Relaxed structures from a DFT study of interstitial Na at the perfect basal screw dislocation in ZnO (P63mc)

They can include metastable forms and reference structures, such as a clean host or a free molecule. Learned potentials proposed many of the starting structures, and made any amorphous part.

The defect in the perfect supercell (NaO288Zn288, charge +1), relaxed in r2SCAN:
577
Lattice="16.8108 -15.6338 0 16.8108 15.6338 0 0 0 12.941" pbc="T T T"
O 18.686 -13.679 0
Zn 14.947 -13.042 0
O 14.953 -11.066 0
O 20.55 -11.052 0
Zn 13.086 -10.438 0
Zn 18.679 -10.424 0
O 13.089 -8.46 0.001
O 18.684 -8.451 0
O 24.277 -8.446 0
Zn 9.348 -7.826 0
Zn 14.957 -7.832 0
Zn 20.549 -7.815 0
O 14.955 -5.854 0
O 9.336 -5.838 0
O 20.551 -5.841 0
O 26.144 -5.845 0
Zn 7.477 -5.214 0
Zn 13.091 -5.231 0
Zn 18.684 -5.214 0
Zn 24.279 -5.211 0
O 13.08 -3.252 0
O 7.418 -3.202 0
O 18.682 -3.237 0.001
O 24.277 -3.234 0.001
O 29.863 -3.249 0.001
Zn 3.474 -2.759 0
Zn 9.333 -2.625 0
Zn 14.949 -2.618 0
Zn 20.548 -2.605 0.001
Zn 26.144 -2.609 0.001
Na 5.6 -1.741 0
O 3.728 -0.683 0
O 9.361 -0.647 0
O 14.944 -0.64 0
O 20.547 -0.627 0
O 26.149 -0.63 0
O 31.753 -0.648 0
Zn 1.858 -0.016 0
Zn 7.551 0.049 0
Zn 13.078 -0.018 0
Zn 18.68 -0.002 0
Zn 24.281 0 0
Zn 29.882 -0.015 0
O 7.47 1.986 0
O 13.065 1.959 0
O 18.677 1.978 0
O 24.282 1.98 0
O 29.892 1.963 0
Zn 3.727 2.617 0
Zn 9.354 2.613 0
Zn 14.935 2.588 0
Zn 20.544 2.609 0
Zn 26.151 2.598 0
O 9.334 4.58 0
O 14.929 4.566 0
O 20.544 4.592 0
O 26.149 4.579 0
Zn 7.469 5.216 0
Zn 13.063 5.196 0
Zn 18.673 5.206 0
Zn 24.285 5.214 0
O 13.059 7.173 0
O 18.673 7.193 0
O 24.283 7.202 0
Zn 9.334 7.813 0
Zn 14.926 7.794 0
Zn 20.538 7.82 0
O 14.926 9.773 0
O 20.523 9.821 0
Zn 18.609 10.324 0
Zn 13.057 10.407 0
O 18.502 12.317 0.001
Zn 14.915 13.008 0
O 15.884 -13.673 1.617
Zn 17.746 -13.04 1.617
O 12.15 -11.064 1.617
O 17.754 -11.066 1.617
Zn 15.885 -10.436 1.618
Zn 21.48 -10.417 1.619
O 10.285 -8.459 1.61
O 15.888 -8.46 1.618
O 21.481 -8.446 1.618
Zn 12.156 -7.836 1.617
Zn 17.752 -7.822 1.618
Zn 23.347 -7.815 1.619
O 12.152 -5.855 1.617
O 6.544 -5.815 1.629
O 17.754 -5.846 1.618
O 23.348 -5.84 1.618
Zn 10.289 -5.236 1.619
Zn 15.887 -5.222 1.617
Zn 21.482 -5.21 1.618
Zn 27.074 -5.217 1.619
O 10.268 -3.252 1.613
O 4.696 -3.202 1.569
O 15.883 -3.244 1.616
O 21.48 -3.233 1.618
O 27.073 -3.24 1.619
Zn 12.149 -2.628 1.615
Zn 17.75 -2.61 1.617
Zn 23.347 -2.605 1.618
Zn 28.938 -2.617 1.621
O 0.931 -0.651 1.618
O 6.538 -0.683 1.621
O 12.145 -0.65 1.619
O 17.746 -0.632 1.617
O 23.348 -0.626 1.617
O 28.95 -0.639 1.618
Zn 10.29 -0.014 1.628
Zn 15.879 -0.011 1.617
Zn 21.481 0.002 1.617
Zn 27.083 -0.007 1.618
Zn 32.677 -0.014 1.618
O 4.669 1.986 1.619
O 10.265 1.96 1.617
O 15.872 1.968 1.617
O 21.48 1.981 1.615
O 27.087 1.973 1.617
Zn 6.542 2.618 1.626
Zn 12.138 2.592 1.618
Zn 17.74 2.599 1.617
Zn 23.348 2.608 1.616
Zn 28.957 2.591 1.617
O 6.537 4.582 1.618
O 12.13 4.567 1.618
O 17.738 4.581 1.616
O 23.347 4.591 1.615
Zn 10.267 5.206 1.621
Zn 15.863 5.189 1.618
Zn 21.479 5.216 1.616
Zn 27.094 5.194 1.614
O 10.262 7.18 1.619
O 15.858 7.168 1.619
O 21.481 7.204 1.613
Zn 12.13 7.804 1.619
Zn 17.724 7.778 1.628
Zn 23.351 7.818 1.619
O 12.13 9.781 1.619
O 17.713 9.76 1.639
Zn 15.844 10.395 1.624
Zn 21.478 10.42 1.617
O 15.826 12.373 1.63
Zn 4.627 0.049 1.686
Zn 17.668 13.012 1.661
Zn 6.667 -2.76 1.834
O 18.684 -13.675 3.233
Zn 14.948 -13.044 3.236
O 14.954 -11.068 3.235
O 20.55 -11.054 3.236
Zn 13.086 -10.441 3.234
Zn 18.679 -10.427 3.236
O 13.088 -8.463 3.233
O 18.684 -8.454 3.235
O 24.277 -8.45 3.236
Zn 9.363 -7.859 3.238
Zn 14.956 -7.833 3.235
Zn 20.549 -7.818 3.237
O 9.376 -5.877 3.241
O 14.956 -5.854 3.234
O 20.551 -5.843 3.235
O 26.143 -5.845 3.236
Zn 13.091 -5.232 3.235
Zn 18.685 -5.215 3.235
Zn 24.278 -5.211 3.236
O 13.084 -3.252 3.23
O 18.683 -3.238 3.233
O 24.276 -3.235 3.236
O 29.864 -3.249 3.241
Zn 3.737 -2.627 3.226
Zn 14.954 -2.619 3.233
Zn 20.549 -2.605 3.234
Zn 26.143 -2.61 3.237
O 9.34 -0.652 3.237
O 14.946 -0.641 3.235
O 20.547 -0.627 3.234
O 26.148 -0.631 3.235
O 31.752 -0.644 3.237
Zn 1.848 -0.015 3.243
Zn 7.476 -0.015 3.237
Zn 13.081 -0.016 3.237
Zn 18.68 -0.003 3.234
Zn 24.281 -0.001 3.234
Zn 29.882 -0.013 3.236
O 7.467 1.955 3.231
O 13.068 1.961 3.235
O 18.676 1.976 3.234
O 24.283 1.979 3.233
O 29.892 1.964 3.234
Zn 9.338 2.595 3.237
Zn 14.937 2.59 3.236
Zn 20.544 2.601 3.233
Zn 26.152 2.598 3.234
O 9.332 4.568 3.235
O 14.932 4.568 3.237
O 20.545 4.583 3.23
O 26.154 4.579 3.234
Zn 7.47 5.212 3.239
Zn 13.065 5.195 3.236
Zn 18.674 5.196 3.237
Zn 24.286 5.203 3.233
O 13.06 7.172 3.236
O 18.678 7.178 3.239
O 24.288 7.19 3.231
Zn 9.333 7.813 3.237
Zn 14.926 7.795 3.239
Zn 20.541 7.808 3.236
O 14.923 9.773 3.244
O 20.545 9.797 3.227
Zn 13.056 10.407 3.239
Zn 18.666 10.398 3.237
O 18.683 12.383 3.225
Zn 7.509 -5.314 3.28
Zn 9.419 -2.623 3.269
O 3.723 -0.649 3.253
Zn 3.728 2.614 3.251
Zn 14.912 13.013 3.253
O 7.566 -3.322 3.371
O 4.676 -3.253 4.843
O 15.888 -3.246 4.848
O 23.348 4.581 4.849
O 15.884 -13.676 4.852
Zn 17.747 -13.043 4.855
O 12.154 -11.068 4.852
O 17.755 -11.068 4.853
Zn 15.886 -10.438 4.853
Zn 21.483 -10.424 4.856
O 10.291 -8.469 4.856
O 15.889 -8.462 4.852
O 21.481 -8.451 4.854
Zn 12.161 -7.843 4.855
Zn 17.753 -7.825 4.854
Zn 23.346 -7.817 4.854
O 6.528 -5.88 4.87
O 12.167 -5.864 4.856
O 17.756 -5.849 4.852
O 23.346 -5.842 4.853
Zn 10.304 -5.245 4.862
Zn 15.89 -5.224 4.851
Zn 21.48 -5.211 4.853
Zn 27.073 -5.218 4.855
O 10.321 -3.266 4.874
O 21.479 -3.234 4.853
O 27.073 -3.24 4.856
Zn 6.537 -2.621 4.906
Zn 12.182 -2.623 4.861
Zn 17.754 -2.611 4.851
Zn 23.345 -2.605 4.853
Zn 28.938 -2.617 4.86
O 0.93 -0.653 4.856
O 6.538 -0.651 4.853
O 12.144 -0.645 4.854
O 17.748 -0.633 4.852
O 23.348 -0.626 4.852
O 28.95 -0.639 4.854
Zn 4.67 -0.014 4.867
Zn 10.281 -0.016 4.858
Zn 15.881 -0.011 4.852
Zn 21.48 -0.001 4.852
Zn 27.082 -0.009 4.852
Zn 32.683 -0.018 4.855
O 4.672 1.959 4.851
O 10.267 1.958 4.852
O 15.872 1.967 4.853
O 21.479 1.979 4.851
O 27.088 1.97 4.85
Zn 6.539 2.596 4.853
Zn 12.137 2.591 4.853
Zn 17.74 2.594 4.853
Zn 23.348 2.599 4.851
Zn 28.958 2.588 4.853
O 6.536 4.569 4.852
O 12.131 4.566 4.853
O 17.738 4.574 4.853
Zn 10.266 5.201 4.853
Zn 15.868 5.194 4.853
Zn 21.476 5.195 4.852
Zn 27.097 5.185 4.854
O 10.262 7.176 4.853
O 15.868 7.173 4.853
O 21.473 7.178 4.851
Zn 12.129 7.803 4.855
Zn 17.733 7.798 4.854
Zn 23.346 7.772 4.862
O 12.128 9.78 4.857
O 17.736 9.779 4.853
Zn 15.864 10.401 4.854
Zn 21.479 10.395 4.856
O 15.876 12.381 4.853
Zn 17.742 13.003 4.855
O 18.685 -13.678 6.47
Zn 14.949 -13.046 6.47
O 14.956 -11.069 6.471
O 20.552 -11.065 6.47
Zn 13.088 -10.444 6.471
Zn 18.683 -10.432 6.471
O 13.093 -8.467 6.471
O 18.685 -8.457 6.471
O 24.275 -8.455 6.47
Zn 9.353 -7.85 6.471
Zn 14.96 -7.835 6.471
Zn 20.549 -7.818 6.471
O 9.352 -5.868 6.471
O 14.966 -5.858 6.471
O 20.551 -5.843 6.471
O 26.141 -5.848 6.471
Zn 7.487 -5.251 6.471
Zn 13.102 -5.234 6.471
Zn 18.684 -5.215 6.471
Zn 24.276 -5.212 6.471
O 7.502 -3.273 6.471
O 13.109 -3.256 6.471
O 18.682 -3.238 6.471
O 24.274 -3.235 6.471
O 29.882 -3.248 6.471
Zn 3.732 -2.635 6.471
Zn 9.366 -2.633 6.471
Zn 14.972 -2.617 6.471
Zn 20.548 -2.606 6.471
Zn 26.14 -2.608 6.471
O 3.735 -0.658 6.471
O 9.34 -0.655 6.47
O 14.948 -0.639 6.471
O 20.548 -0.628 6.471
O 26.148 -0.63 6.471
O 31.752 -0.648 6.471
Zn 1.865 -0.02 6.471
Zn 7.481 -0.012 6.47
Zn 13.082 -0.013 6.47
Zn 18.68 -0.007 6.471
Zn 24.28 -0.003 6.471
Zn 29.884 -0.015 6.471
O 7.469 1.959 6.47
O 13.069 1.963 6.47
O 18.675 1.972 6.471
O 24.281 1.978 6.471
O 29.893 1.962 6.47
Zn 3.737 2.595 6.47
Zn 9.339 2.595 6.47
Zn 14.939 2.592 6.47
Zn 20.543 2.596 6.471
Zn 26.154 2.587 6.471
O 9.332 4.568 6.47
O 14.934 4.569 6.47
O 20.542 4.577 6.471
O 26.158 4.566 6.471
Zn 7.468 5.204 6.47
Zn 13.066 5.195 6.47
Zn 18.672 5.197 6.471
Zn 24.29 5.181 6.471
O 13.065 7.173 6.47
O 18.671 7.178 6.471
O 24.294 7.162 6.471
Zn 9.331 7.809 6.47
Zn 14.931 7.799 6.47
Zn 20.538 7.797 6.471
O 14.933 9.778 6.471
O 20.54 9.781 6.471
Zn 13.064 10.407 6.471
Zn 18.668 10.397 6.471
O 18.681 12.378 6.471
Zn 14.938 13.008 6.471
Zn 6.537 -2.621 8.036
O 15.884 -13.676 8.088
Zn 17.748 -13.043 8.086
O 12.154 -11.068 8.089
O 17.755 -11.068 8.088
Zn 15.886 -10.438 8.088
Zn 21.483 -10.424 8.085
O 10.291 -8.469 8.085
O 15.889 -8.462 8.09
O 21.481 -8.451 8.088
Zn 12.161 -7.843 8.087
Zn 17.753 -7.825 8.088
Zn 23.346 -7.817 8.087
O 6.528 -5.88 8.071
O 12.167 -5.864 8.086
O 17.756 -5.849 8.089
O 23.346 -5.842 8.088
Zn 10.304 -5.245 8.079
Zn 15.89 -5.224 8.091
Zn 21.48 -5.211 8.088
Zn 27.073 -5.218 8.086
O 4.676 -3.253 8.099
O 10.321 -3.266 8.068
O 15.888 -3.246 8.094
O 21.479 -3.234 8.089
O 27.073 -3.24 8.086
Zn 12.183 -2.623 8.081
Zn 17.754 -2.611 8.091
Zn 23.345 -2.605 8.089
Zn 28.938 -2.617 8.082
O 0.93 -0.653 8.085
O 6.538 -0.651 8.088
O 12.144 -0.645 8.087
O 17.748 -0.633 8.089
O 23.348 -0.626 8.089
O 28.95 -0.639 8.088
Zn 4.67 -0.014 8.074
Zn 10.281 -0.016 8.083
Zn 15.881 -0.011 8.089
Zn 21.48 -0.001 8.089
Zn 27.082 -0.009 8.089
Zn 32.683 -0.018 8.086
O 4.672 1.959 8.089
O 10.267 1.958 8.088
O 15.872 1.967 8.088
O 21.478 1.979 8.09
O 27.088 1.97 8.091
Zn 6.539 2.596 8.087
Zn 12.137 2.591 8.087
Zn 17.74 2.594 8.088
Zn 23.347 2.599 8.09
Zn 28.958 2.588 8.088
O 6.536 4.569 8.089
O 12.131 4.566 8.087
O 17.738 4.574 8.088
O 23.348 4.581 8.092
Zn 10.266 5.201 8.087
Zn 15.868 5.194 8.088
Zn 21.476 5.195 8.089
Zn 27.097 5.185 8.087
O 10.262 7.176 8.087
O 15.868 7.173 8.088
O 21.473 7.178 8.09
Zn 12.129 7.803 8.086
Zn 17.733 7.798 8.087
Zn 23.346 7.772 8.079
O 12.128 9.78 8.085
O 17.736 9.779 8.088
Zn 15.864 10.401 8.088
Zn 21.479 10.395 8.086
O 15.876 12.381 8.089
Zn 17.742 13.003 8.087
O 7.566 -3.322 9.57
O 18.684 -13.675 9.707
Zn 14.948 -13.044 9.705
O 14.954 -11.068 9.706
O 20.55 -11.054 9.705
Zn 13.086 -10.441 9.707
Zn 18.679 -10.427 9.706
O 13.088 -8.463 9.709
O 18.684 -8.454 9.707
O 24.277 -8.45 9.705
Zn 9.363 -7.859 9.704
Zn 14.956 -7.832 9.707
Zn 20.549 -7.818 9.705
O 9.376 -5.877 9.7
O 14.956 -5.854 9.707
O 20.551 -5.843 9.706
O 26.143 -5.845 9.705
Zn 7.509 -5.314 9.661
Zn 13.091 -5.232 9.707
Zn 18.685 -5.215 9.707
Zn 24.278 -5.211 9.705
O 13.084 -3.252 9.712
O 18.683 -3.238 9.709
O 24.276 -3.235 9.706
O 29.864 -3.249 9.7
Zn 3.737 -2.627 9.716
Zn 9.419 -2.623 9.672
Zn 14.954 -2.619 9.709
Zn 20.549 -2.605 9.708
Zn 26.143 -2.61 9.705
O 9.34 -0.652 9.704
O 3.724 -0.649 9.688
O 14.946 -0.641 9.706
O 20.548 -0.627 9.708
O 26.148 -0.631 9.707
O 31.752 -0.644 9.704
Zn 1.848 -0.015 9.698
Zn 7.476 -0.015 9.703
Zn 13.081 -0.016 9.704
Zn 18.68 -0.003 9.707
Zn 24.281 -0.001 9.707
Zn 29.882 -0.013 9.705
O 7.467 1.955 9.709
O 13.068 1.96 9.706
O 18.676 1.976 9.707
O 24.283 1.979 9.709
O 29.892 1.964 9.707
Zn 3.728 2.614 9.69
Zn 9.338 2.595 9.703
Zn 14.937 2.59 9.705
Zn 20.544 2.601 9.709
Zn 26.152 2.598 9.707
O 9.332 4.568 9.705
O 14.932 4.568 9.704
O 20.545 4.583 9.711
O 26.154 4.579 9.708
Zn 7.47 5.212 9.702
Zn 13.065 5.195 9.704
Zn 18.674 5.196 9.704
Zn 24.286 5.203 9.708
O 13.06 7.172 9.704
O 18.677 7.178 9.702
O 24.288 7.19 9.71
Zn 9.333 7.813 9.704
Zn 14.926 7.795 9.702
Zn 20.54 7.808 9.705
O 14.923 9.773 9.697
O 20.545 9.797 9.714
Zn 13.056 10.407 9.702
Zn 18.666 10.398 9.704
O 18.683 12.383 9.717
Zn 14.912 13.013 9.688
Zn 6.667 -2.76 11.107
O 15.884 -13.673 11.324
Zn 17.746 -13.04 11.323
O 12.15 -11.064 11.325
O 17.754 -11.066 11.324
Zn 15.885 -10.436 11.323
Zn 21.48 -10.417 11.322
O 10.285 -8.459 11.332
O 15.888 -8.46 11.324
O 21.481 -8.446 11.323
Zn 12.156 -7.836 11.325
Zn 17.752 -7.822 11.323
Zn 23.347 -7.815 11.322
O 12.152 -5.855 11.325
O 6.544 -5.815 11.312
O 17.754 -5.846 11.324
O 23.348 -5.84 11.323
Zn 10.289 -5.236 11.322
Zn 15.887 -5.222 11.324
Zn 21.482 -5.21 11.324
Zn 27.074 -5.217 11.323
O 10.268 -3.252 11.328
O 15.883 -3.244 11.326
O 21.48 -3.233 11.325
O 27.073 -3.24 11.323
Zn 12.149 -2.628 11.326
Zn 17.75 -2.61 11.325
Zn 23.347 -2.605 11.324
Zn 28.938 -2.617 11.321
O 0.931 -0.652 11.323
O 6.538 -0.683 11.319
O 12.145 -0.65 11.321
O 17.746 -0.632 11.325
O 23.348 -0.626 11.324
O 28.95 -0.639 11.323
Zn 4.627 0.049 11.255
Zn 10.29 -0.014 11.313
Zn 15.879 -0.011 11.324
Zn 21.481 0.002 11.325
Zn 27.083 -0.007 11.324
Zn 32.677 -0.014 11.323
O 4.669 1.986 11.322
O 10.265 1.96 11.323
O 15.872 1.968 11.323
O 21.48 1.981 11.326
O 27.087 1.973 11.324
Zn 6.542 2.618 11.315
Zn 12.138 2.591 11.322
Zn 17.74 2.599 11.324
Zn 23.348 2.608 11.325
Zn 28.957 2.591 11.324
O 6.537 4.582 11.323
O 12.13 4.567 11.322
O 17.738 4.581 11.325
O 23.347 4.591 11.326
Zn 10.267 5.206 11.319
Zn 15.863 5.189 11.323
Zn 21.479 5.216 11.325
Zn 27.094 5.194 11.327
O 10.262 7.18 11.322
O 15.858 7.168 11.322
O 21.481 7.204 11.327
Zn 12.13 7.804 11.322
Zn 17.724 7.778 11.313
Zn 23.351 7.818 11.323
O 12.13 9.781 11.322
O 17.713 9.76 11.302
Zn 15.844 10.395 11.317
Zn 21.478 10.42 11.324
O 15.826 12.373 11.312
Zn 17.668 13.012 11.281
O 4.696 -3.202 11.372
